DFT results

Boltzmann equation in r2SCAN+rVV10, with S's mass set to 79 predicts that triclinic Ge8Se7S (P-1) (temperature: 300, mass of: S, mass: 79.0) has a directionally averaged κL at 300 K from the r2SCAN phonon BTE with one element's mass altered of 4.17 W m⁻¹ K⁻¹, a largest eigenvalue of κ_lat (r2SCAN, phonon BTE, T = 300 K, one element's mass altered) of 7.74 W m⁻¹ K⁻¹, a minimum over directions of the lattice thermal conductivity κl at 300 K from r2SCAN Boltzmann transport with mass substitution on one element of 1.49 W m⁻¹ K⁻¹, a ratio of maximum to minimum directional lattice thermal conductivity at 300 K from the Boltzmann transport equation with r2SCAN and an altered atomic mass for one element of 5.19, a direction-averaged κL at 300 K without isotope scattering (r2SCAN phonon BTE, modified atomic mass for one element) of 4.35 W m⁻¹ K⁻¹ and an average frequency-normalised phonon broadening at 300 K from Boltzmann transport in r2SCAN with a modified mass for one element of 0.90 %.
r2SCAN, quasi-harmonic to first order predicts that orthorhombic CoPt3O6 (Cmmm) has a direction-averaged linear expansion coefficient αL(300 K) computed with the r2SCAN functional of 6.1 10⁻⁶/K, a mean αL (r²SCAN, 300–1000 K) of 7.5 10⁻⁶/K, a mode-averaged Grüneisen parameter at 300 K calculated with the r²SCAN functional of 1.46 and a r2SCAN thermal pressure coefficient at 300 K of 3.94 MPa/K.
HSEsol predicts that BaGa2SiSe6 (P1) has an enthalpy of formation of -1.0 eV/atom.
r2SCAN gives monoclinic Zr2NbC2 (C2/m) a clean-limit λL (r2SCAN, SOC-corrected where applicable) of 71 nm, a ξ0 (clean limit, r2SCAN + any SOC correction) of 554 nm, a λ × mean-squared phonon energy from r2SCAN (SOC correction included, if any) of 593 meV², a r2SCAN logarithmically averaged phonon energy ħω_log, with the spin-orbit coupling correction if any of 26.2 meV and a thermodynamic critical field Hc at 0 K of 7 mT.
r2SCAN+rVV10 gives the (211) surface of PbPo (Fm-3m) a surface formation energy of 0.5 J/m^2.
r2SCAN+U gives monoclinic CaLaCoNbO6 (Pc) a calculated density of 5.71 g/cc and a formation energy with respect to competing phases of -6 meV/atom.
r2SCAN gives tetragonal Ca2SnGeN4 (I-42m) a calculated density of 4.51 g/cc, a formation energy with respect to competing phases of 214 meV/atom and a cohesive energy Ec of 4.30 eV/atom.
HSEsol gives AlAs a magnetic moment of 0.0 μB per atom.
r2SCAN+rVV10 predicts that tetragonal TaV4H4 (I4/m) has a spectral width of the hyperbolic region of 0.00 eV, a C* (CIE L*C*h) of 1, a lightness L* of 79, a color coordinate a* of 1, a colour coordinate b* of 1 and a minimum plasma energy over polarizations of 3.92 eV.
HSE06 predicts that monoclinic Ag2HgGeTe3S (Cm) has a computed E_gap of 0.8 eV.
r2SCAN predicts that Heusler Rh2MnAl has an enthalpy of formation of -0.8 eV/atom.
r2SCAN gives cubic Lu3Sb5O12 (I-43m) a magnetic moment of 0.0 μB per atom.